ZrNi2Si(10-10) slab in P6_3/mmc, 6.8 Å slab; r2SCAN; surface energy: 2.7 J/m2
ZnTiN2 in Pna21, (010) surface, 6.5 Å film; r2SCAN; surface energy: 1.8 J/m2